Computed values

According to hybrid DFT (HSE06), the point defect Pt$_{\mathrm{In}}$ in cubic Al$_{3}$InP$_{4}$ (P$\bar{4}$3m, No. 215) (ordered alloy) has a shortest Pt–P bond length, q = +2 of 2.32 Å, a distance of the Pt atom from the lattice site, charge +2 of 0.06 Å, a shortest Pt–P bond length, q = +1 of 2.33 Å, a distance of the Pt atom from the lattice site, charge +1 of 0.14 Å, a shortest Pt–P bond length, q = 0 of 2.33 Å and a distance of the Pt atom from the lattice site, charge 0 of 0.18 Å.